DFT results

Compound & System & Theory & Remark & Result \\
\hline
B occupying a single Ru vacancy in CsCl-type RuSi, 4.2 Å below the mixed Ru–Si termination of the (110) surface & boron relaxes away from the ideal site & RPBE on rescaled rev-vdW-DF2 geometries & the same calculation in rev-vdW-DF2 missed its lab check on pure metals & E$_{form}$(B_Ru) with respect to BH$_3$(g) − 3/2 H$_2$(g) and solid Ru 2.91 eV \\
B in place of one Si atom 1.4 Å below the Si-terminated NiSi2(111) surface & - & BEEF-vdW on rescaled rev-vdW-DF2 geometries & the same calculation in rev-vdW-DF2 missed its lab check on pure metals & E$_{form}$(B_Si) with respect to BH$_3$(g) − 3/2 H$_2$(g) and solid Si 0.65 eV; solute segregation energy (zero at the corresponding site 4.6 Å deep, negative where this site is more stable) 0.00 eV \\
Co/Si-terminated CoSi(100) with one Si atom 0.6 Å below the surface replaced by Pt & - & BEEF-vdW on rescaled rev-vdW-DF2 geometries & the same calculation in rev-vdW-DF2 missed its lab check on pure metals; the clean slab may be magnetic & formation energy of substitutional Pt on the Si site (referenced to the elemental solids) 1.48 eV \\
Sn_Si defect 3.5 Å beneath the Ni-terminated (100) surface of δ-Ni$_2$Si & axis convention b < a < c & r2SCAN+rVV10 on rescaled rev-vdW-DF2 geometries & the same calculation in rev-vdW-DF2 missed its lab check on pure metals; the clean slab may be magnetic & formation energy of substitutional Sn on the Si site (relative to bulk solid α-Sn and Si) 1.89 eV \\
substitutional Ta at a site 4.4 Å below the Mo(110) surface & - & RPBE on rescaled rev-vdW-DF2 geometries & the same calculation in rev-vdW-DF2 missed its lab check on pure metals & formation energy of substitutional Ta on the Mo site (referenced to the elemental solids) -0.53 eV \\
Si substituting for one Ta atom at a depth of 4.0 Å in Al-terminated Al$_3$Ta(110) & silicon relaxes away from the ideal site & RPBE on rescaled rev-vdW-DF2 geometries & the same calculation in rev-vdW-DF2 missed its lab check on pure metals & formation energy of substitutional Si on the Ta site (referenced to the elemental solids) 2.25 eV \\
In in place of one Ru atom 3.0 Å below the Ru(10-10) surface & - & BEEF-vdW on rescaled rev-vdW-DF2 geometries & the same calculation in rev-vdW-DF2 missed its lab check on pure metals & E$_{form}$(In_Ru) with respect to InH$_3$(g) − 3/2 H$_2$(g) and solid Ru -0.82 eV; solute segregation energy (zero at the corresponding site 4.6 Å deep, negative where this site is more stable) 0.12 eV \\
single P-for-Si substitution in the terminating Si plane of TaSi$_2$(10-12) & - & r2SCAN+rVV10 on rescaled rev-vdW-DF2 geometries & the same calculation in rev-vdW-DF2 missed its lab check on pure metals & E$_{form}$(P_Si) with respect to PH$_3$(g) − 3/2 H$_2$(g) and solid Si -1.03 eV; solute segregation energy (zero at the corresponding site 4.2 Å deep, negative where this site is more stable) -0.78 eV \\
Mg substituting for one Si atom at a depth of 4.4 Å in Si-terminated tetragonal MoSi$_2$(112) & - & r2SCAN+rVV10 on rescaled rev-vdW-DF2 geometries & the same calculation in rev-vdW-DF2 missed its lab check on pure metals & formation energy of substitutional Mg on the Si site (referenced to the elemental solids) 1.44 eV \\
C in place of one Pd atom in the top plane of the Pd(100) surface & C relaxes off the site & rev-vdW-DF2 & this method missed its lab check on pure metals & C-on-Pd formation energy E$_{form}$ (chemical potentials: gas-phase CH$_4$ − 2 H$_2$ for C, elemental solid for Pd) 1.75 eV; solute segregation energy (zero at the corresponding site 3.9 Å deep, negative where this site is more stable) -0.74 eV \\
Au-for-Ni substitution in amorphous Zr$_{61}$Ni$_{39}$ & average over sites & PBEsol on r2SCAN geometries & not checked against measurements; a learned potential made the glass; only 2 sites gave a value & substitution energy relative to bulk Au and bulk Ni -0.23 eV \\
P substituting for one Ir atom in the outermost plane of stepped Ir(211) & - & RPBE on rescaled rev-vdW-DF2 geometries & the same calculation in rev-vdW-DF2 missed its lab check on pure metals & E$_{form}$(P_Ir) with respect to PH$_3$(g) − 3/2 H$_2$(g) and solid Ir -1.44 eV; solute segregation energy (zero at the corresponding site 4.6 Å deep, negative where this site is more stable) -2.95 eV \\
As substituting for one Co atom at a depth of 3.8 Å in Co/Si-terminated CoSi$_2$(110) & - & RPBE on rescaled rev-vdW-DF2 geometries & the same calculation in rev-vdW-DF2 missed its lab check on pure metals & substitution energy ΔE$_{sub}$ (As source: AsH$_3$ gas minus 3/2 H$_2$, Co sink: bulk ferromagnetic Co) 1.97 eV \\
one Mo-for-Si substitution 0.6 Å deep in C54-type TiSi$_2$(111) with Si termination & lattice constants ordered a < b < c & BEEF-vdW on rescaled rev-vdW-DF2 geometries & the same calculation in rev-vdW-DF2 missed its lab check on pure metals; the clean surface is partly reconstructed & formation energy of substitutional Mo on the Si site (referenced to the elemental solids) 2.16 eV; solute segregation energy (zero at the corresponding site 4.4 Å deep, negative where this site is more stable) 0.53 eV \\
Sn replacing one Rh atom at a depth of 3.3 Å in Si-terminated RhSi(011) (MnP structure) & axis convention b < a < c & BEEF-vdW on rescaled rev-vdW-DF2 geometries & the same calculation in rev-vdW-DF2 missed its lab check on pure metals; a whole plane shifted sideways, so it may depend on the slab's size & formation energy of substitutional Sn on the Rh site (relative to bulk solid α-Sn and Rh) 3.06 eV \\
Ti_Al in the surface plane of γ-TiAl(110) (Al termination) & Miller indices refer to the four-atom cell & BEEF-vdW on rescaled rev-vdW-DF2 geometries & the same calculation in rev-vdW-DF2 missed its lab check on pure metals & formation energy of substitutional Ti on the Al site (referenced to the elemental solids) 0.94 eV; solute segregation energy (zero at the corresponding site 5.5 Å deep, negative where this site is more stable) -0.01 eV \\
Sb substituting for one Co atom 1.9 Å beneath the (0001) surface of ferromagnetic Co & - & RPBE on rescaled rev-vdW-DF2 geometries & the same calculation in rev-vdW-DF2 missed its lab check on pure metals & substitution energy ΔE$_{sub}$ (Sb source: SbH$_3$ gas minus 3/2 H$_2$, Co sink: bulk ferromagnetic Co) 0.02 eV; solute segregation energy (zero at the corresponding site 4.0 Å deep, negative where this site is more stable) 0.25 eV \\
Al/Ni-terminated NiAl(110) with one Ni atom 4.2 Å below the surface replaced by Sc & - & BEEF-vdW on rescaled rev-vdW-DF2 geometries & the same calculation in rev-vdW-DF2 missed its lab check on pure metals & substitution energy of Sc for Ni relative to solid Sc and ferromagnetic bulk Ni 1.87 eV \\
Al/Rh-terminated RhAl(110) with one Rh atom 4.3 Å below the surface replaced by S & - & r2SCAN+rVV10 on rescaled rev-vdW-DF2 geometries & the same calculation in rev-vdW-DF2 missed its lab check on pure metals & ΔE for host + H$_2$S(g) → host with S replacing one Rh + H$_2$(g) + Rh(s) 4.18 eV \\
Ge substituting for one Ni atom 4.0 Å beneath the (111) surface of ferromagnetic Ni & - & r2SCAN+rVV10 on rescaled rev-vdW-DF2 geometries & the same calculation in rev-vdW-DF2 missed its lab check on pure metals & substitution energy of Ge for Ni relative to solid Ge and ferromagnetic bulk Ni -0.80 eV \\
H in place of one Al atom 4.4 Å below the Al/Ir-terminated IrAl(110) surface & H sits at the side of the vacancy, whose formation is included & RPBE on rescaled rev-vdW-DF2 geometries & the same calculation in rev-vdW-DF2 missed its lab check on pure metals & substitution energy (H taken from gaseous ½ H2, Al returned to solid Al) 2.79 eV \\
substitutional Cu at a site 4.7 Å below the Al(111) surface & - & BEEF-vdW on rescaled rev-vdW-DF2 geometries & the same calculation in rev-vdW-DF2 missed its lab check on pure metals & formation energy of substitutional Cu on the Al site (referenced to the elemental solids) -0.10 eV \\
substitutional Zr on one Al site 5.8 Å below the Al-terminated RuAl(100) surface & - & BEEF-vdW on rescaled rev-vdW-DF2 geometries & the same calculation in rev-vdW-DF2 missed its lab check on pure metals & formation energy of substitutional Zr on the Al site (referenced to the elemental solids) -0.06 eV \\
C in place of one N atom 4.3 Å below the TiN(100) surface & - & rev-vdW-DF2 & this method missed its lab check on pure metals & substitution energy (C taken from gaseous CH4 minus 2 H2, N returned to gaseous NH3 minus 3/2 H2) 1.90 eV \\
Zr substituting for one Al atom at a depth of 4.9 Å in Al/Sc-terminated Al$_3$Sc(111) & - & RPBE on rescaled rev-vdW-DF2 geometries & the same calculation in rev-vdW-DF2 missed its lab check on pure metals & formation energy of substitutional Zr on the Al site (referenced to the elemental solids) 1.03 eV \\
single Zn-for-Si substitution in the terminating Si plane of IrSi(011) & axis convention b < a < c & rev-vdW-DF2 & this method missed its lab check on pure metals & formation energy of substitutional Zn on the Si site (referenced to the elemental solids) 0.85 eV; solute segregation energy (zero at the corresponding site 4.5 Å deep, negative where this site is more stable) -0.81 eV \\
substitutional Pt at a site 3.7 Å below the Rh(100) surface & - & BEEF-vdW on rescaled rev-vdW-DF2 geometries & the same calculation in rev-vdW-DF2 missed its lab check on pure metals & formation energy of substitutional Pt on the Rh site (referenced to the elemental solids) -0.04 eV \\
substitutional Br at a site 1.8 Å below the Cu(100) surface & - & RPBE on rescaled rev-vdW-DF2 geometries & the same calculation in rev-vdW-DF2 missed its lab check on pure metals; metastable, as the impurity lies over 1 eV lower away from the site & Br_Cu defect formation energy with chemical potentials fixed by gas-phase HBr minus ½ H$_2$ for Br and the elemental solid for Cu 2.69 eV; solute segregation energy (zero at the corresponding site 5.4 Å deep, negative where this site is more stable) 0.14 eV \\
substitutional Ru on one Al site 4.0 Å below the Al-terminated Al$_3$Ti(110) surface & - & RPBE on rescaled rev-vdW-DF2 geometries & the same calculation in rev-vdW-DF2 missed its lab check on pure metals & formation energy of substitutional Ru on the Al site (referenced to the elemental solids) 0.71 eV \\
substitutional In on one Al site 2.3 Å below the Al-terminated θ-CuAl$_2$(001) surface & - & r2SCAN+rVV10 on rescaled rev-vdW-DF2 geometries & the same calculation in rev-vdW-DF2 missed its lab check on pure metals & E$_{form}$(In_Al) with respect to InH$_3$(g) − 3/2 H$_2$(g) and solid Al -1.28 eV; solute segregation energy (zero at the corresponding site 4.7 Å deep, negative where this site is more stable) 0.07 eV \\
Ge substituting for one Pt atom at a depth of 4.0 Å in Si-terminated PtSi(011) & axis convention b < a < c & r2SCAN+rVV10 on rescaled rev-vdW-DF2 geometries & the same calculation in rev-vdW-DF2 missed its lab check on pure metals & formation energy of substitutional Ge on the Pt site (referenced to the elemental solids) 3.50 eV \\
Ta substituting for one Nb atom at a depth of 0.7 Å in Si-terminated NbSi$_2$(10-12) & - & RPBE on rescaled rev-vdW-DF2 geometries & the same calculation in rev-vdW-DF2 missed its lab check on pure metals & formation energy of substitutional Ta on the Nb site (referenced to the elemental solids) 0.27 eV; solute segregation energy (zero at the corresponding site 4.1 Å deep, negative where this site is more stable) 0.05 eV \\